{"formula": "MnCo2Pt4Ni", "sg": "P2/m", "xc": "DFT (r2SCAN)", "remark": "doubtful: it includes the strain energy of another functional's geometry", "energy of formation [eV per atom]": -0.25}
{"formula": "cadmium germanium phosphide", "sg": "Cm", "xc": "DFT (r2SCAN)", "remark": "doubtful: it includes the strain energy of another functional's geometry", "energy relative to the I-42d order [meV/atom]": 166.3}
{"formula": "LuNb2Al4", "sg": "I4/mmm", "xc": "MACE-MPA-0 (machine-learned potential)", "volume [Å³ per atom]": 18.2}
{"formula": "NbCu2", "sg": "Fd-3m", "xc": "DFT (LDA)", "calculated band gap [eV]": 0.00}